DFT results

Co4FeNi3 (P-6m2) by WC (remark: doubtful: it includes the strain energy of another functional's geometry) => ΔH_mix relative to CoNi (P-6m2) and CoFe (P-6m2) -39.62 meV/atom